Simulation summary

ordered Mo₀.₇₅W₀.₂₅Te₂ (Imm2) (under biaxial strain of -0.75% in the (010) plane) was studied in MS2 (remark: doubtful), where its me* equals 0.48 m_0.